At the MS2 level, the zinc blende HgTe (110) surface (13.8 Å thick film) (remark: doubtful: it includes the strain energy of another functional's geometry) shows a surface energy γ of 0.17 J/m2.
At the PBE level, the (001) surface of Ru2Sb2TeS (P21) (6.0 Å film) shows a surface energy γ of 1.37 J/m2.
According to PBEsol, the Ru (111) surface (Fm-3m) (10.9 Å thick film) has a surface energy γ of 2.72 J/m2.
According to PET-OMAD-S (machine-learned potential), a (001) slab of barium silicide BaSi (Cmcm) (10.2 Å thick film) has a surface energy γ of 0.54 J/m2.